Simulation summary

formula & space group & system & functional & remark & result \\
\hline
AgIn$_4$AlTe$_8$ & P-42m, #111 & Sb substitutional on Te (next to 1 Ag and 2 In), 1 in 16 & DFT-r2SCAN & - & substitution energy E$_{sub}$ 1.2 eV \\
Ca$_2$Ir$_4$InGe$_3$ & P-4m2, #115 & - & AM05+SOC & doubtful: it includes the strain energy of another functional's geometry & E$_f$ -0.5 eV/atom \\
MgScRhPd & - & (110) film, about 11 Å thick, with Li for the outermost Mg & HISS & - & calculated bandgap 0.0 eV \\
Ca$_2$PdIn & P4/mmm, #123 & Pb substitutional on In, 1 in 8 & DFT-r2SCAN & - & substitution energy E$_{sub}$ -0.2 eV \\
La$_8$AsTe$_4$S$_3$ & R-3m, #166 & neutral antisite As on the S sublattice, 32-atom cell & DFT-r2SCAN & - & DOS within ~0.4 eV of E$_F$ 0.453 states/eV per atom \\
Zr$_3$Ta$_2$AlC$_2$ & P3m1, #156 & Zn substitutional on Al, 1 in 4 & DFT-r2SCAN & - & substitution energy E$_{sub}$ 0.8 eV \\
Ti2GaC MAX phase & P63/mmc & Pb substituting for Ti, 1 in 16 & r2SCAN+SOC & doubtful: it includes the strain energy of another functional's geometry & substitution energy E$_{sub}$ 5.1 eV \\
Sc$_5$Si$_2$Te$_2$ & - & (001) slab, about 11 Å thick (on the ordered crystal's own axes), with Ga for the outermost Sc & DFT-r2SCAN & - & WF 4.2 eV \\
LaMnSiN & P4/nmm & Zn substituting for Mn, 1 in 8 & DFT-HSE06 & doubtful: it includes the strain energy of another functional's geometry & substitution energy E$_{sub}$ -0.6 eV \\
BaYCuSe3 & P21/m & - & DFT-PBEsol & - & bulk modulus K 49 GPa \\
Y6SbP2Se3 & P-1 & As substituting for P, 1 in 6 & DFT-HSE06 & - & DOS within ~0.4 eV of E$_F$ 0.273 states/eV per atom \\
Ti2Te3 & C2/m & (001) surface, 17.3 Å film & DFT-PBEsol & - & DOS within ~0.2 eV of E$_F$ 0.779 states/eV per atom \\